DFT results

formula  symmetry  functional  result
B32 InLi(331) surface  -  r2SCAN  surface energy per unit area 0.56 J/m^2
GaS₂H  Pca2₁, orthorhombic  r2SCAN+rVV10  atomic volume 18.7 Å³/atom